First-principles data

TiSiN2O (Cc) by SevenNet-0 (machine-learned potential) → bulk modulus B 109 GPa
SiGe (Imm2) by r²SCAN → bulk modulus B 78 GPa
AlIn2GaO6 (R3) by MACE-MPA-0+D3(BJ) (machine-learned potential) → bulk modulus B 188 GPa
TaCrC2 (R-3m) by PET-OMat-S (machine-learned potential) → bulk modulus B 230 GPa
Sn2GeSiO8 (Cmm2) by GGA-PBEsol → bulk modulus B 218 GPa
Mo4S7Se (Cm) by PET-OMAD-S+D3(BJ) (machine-learned potential) → bulk modulus B 78 GPa
Sc2AlGa3N6 (Cm) by MACE-MPA-0 (machine-learned potential) → bulk modulus B 164 GPa
BaCaSb4O12 (P-31m) by MACE-MPA-0+D3(BJ) (machine-learned potential) → bulk modulus B 97 GPa
Sc3Ga2Al3N8 (P3m1) by PET-MAD-S 1.6 (machine-learned potential) → bulk modulus B 173 GPa
CSi7 (P-4m2) by GFN1-xTB (tight binding) → bulk modulus B 107 GPa
Zn6HgTe7 (R3m) by Stillinger-Weber (force field) → bulk modulus B 50 GPa
NbCu5 (P6_322) by PET-MAD-S 1.6 (machine-learned potential) → bulk modulus B 155 GPa
TiNbSi4 (P2_1/m) by PET-MAD-S 1.6 (machine-learned potential) → bulk modulus B 142 GPa
Hf3N4 (I-43d) by PET-OMat-S (machine-learned potential) → bulk modulus B 146 GPa [observed: Hf3N4 (phase not stated): bulk modulus = 227 GPa]
Ba4As2O (I4/mmm), lattice parameters set to Ba4Sb2O values by PET-OMat-S+D3(BJ) (machine-learned potential) → bulk modulus B 27 GPa
Li2PtGa (F-43m) by GGA-PBEsol → bulk modulus B 92 GPa
NbZr2CN2 (I4mm) by MACE-MPA-0 (machine-learned potential) → bulk modulus B 264 GPa
HfNbAlC (P-3m1) by PET-MAD-S 1.6 (machine-learned potential) → bulk modulus B 151 GPa
In2SeS (P-3m1) by PBE+D3(BJ) → bulk modulus B 28 GPa
ZrTi2N3 (I4/mmm) by PET-OMat-S (machine-learned potential) → bulk modulus B 252 GPa
IrSi (Pm-3m) by SevenNet-0 (machine-learned potential) (remark: doubtful: the cell is unstable against strain in DFT) → bulk modulus B 292 GPa
Ga2PAs (P3m1), lattice parameters set to In2PAs values by PET-OMAD-S+D3(BJ) (machine-learned potential) → bulk modulus B 23 GPa
C15 TaV2 (Fd-3m) by PET-OMAD-S (machine-learned potential) → bulk modulus B 179 GPa [observed: bulk modulus = 200 GPa (C15, at low temperatures)]
AgCu5Al2 (R-3m) by PET-OMat-S (machine-learned potential) → bulk modulus B 125 GPa